DFT results

Task: estimate the r²SCAN result for HfZr₄N (301) (C2/c).
Answer: work function 3.14 eV

Task: estimate the GGA-PBEsol result for the (010) surface of Pr2Rh2Cu (Cmce).
Answer: work function 2.84 eV

Task: estimate the r²SCAN result for hcp Ru (10-11).
Answer: work function 4.95 eV
In the lab, Ru (hcp, P63/mmc) shows a work function of 4.71 eV (298 K).

Task: estimate the r²SCAN result for BaIrIn₆ (010) (Immm).
Answer: work function 3.95 eV